Simulation summary

Calculations on Ca substituting for K in KLaSiS4 (space group P21) (1 in 4) with GGA-PBEsol yield a substitution energy of 0.48 eV. Calculations on ordered In0.5Ga0.5S(100) (space group P2_1/m) (12.7 Å thick film) with HSE yield a theoretical smallest direct gap of 2.081 eV. With GGA-PBEsol, we obtain for neutral antisite Mg on the Al sublattice (Mg_Al) (site 2 of 3) in Al9Mg5 (space group R-3m) (Mg-rich environment, 56 atoms per supercell) a formation energy of 0.03 eV. Calculations on Cu3Au-type Ir3Ti(111) (11.1 Å thick film) with optB88-vdW yield a surface energy of 2.79 J/m2. With HSE, we obtain for the neutral Ta vacancy (V_Ta) (site 1 of 2) in RuTa3Se8 (space group Cm) (24-atom cell, μ_i = μ_i(pure element)) (remark: doubtful: it includes the strain energy of another functional's geometry) a formation energy of 5.54 eV. Calculations on Cu2Sb-type MnAlGe (space group P4/nmm) with r²SCAN yield a density of states within about 0.4 eV of the Fermi level of 0.353 states/eV per atom, a spin polarisation near the Fermi level of 32.89 % and a largest spin moment on one atom of 2.638 μB. In experiments on it, the ordered moment is 1.7 μB (Cu2Sb type, for Mn, M(I) site). With DFT-LDA, we obtain for S substituting for P in In4N2PAs (space group P-42m) (1 in 4) (remark: doubtful: it includes the strain energy of another functional's geometry) a substitution energy of -1.36 eV. Calculations on Zn3Cd2STe4 (space group R3m) with HISS yield a mean electron effective mass of 0.17 m_e. Calculations on ordered Ba0.8Sr0.2Te (space group R-3m) with r²SCAN yield a theoretical widest gap near the Fermi level of 1.995 eV and a theoretical gap between filled and empty levels of 1.995 eV. With r²SCAN, we obtain for Sn substituting for In (site 3 of 3) in In7GaAs8 (space group I-4m2) (1 in 14) (remark: doubtful: it includes the strain energy of another functional's geometry) a substitution energy of 1.13 eV. Calculations on Ag2TeI6 (space group P-31m) with PET-OMat-S+D3(BJ) (machine-learned potential) yield a lowest optical phonon at the zone centre (negative if imaginary) of 13.54 cm⁻¹. Calculations on W8Nb2Ta (space group C2/m) with SOGGA (remark: doubtful: it includes the strain energy of another functional's geometry) yield a formation energy of -0.06 eV/atom.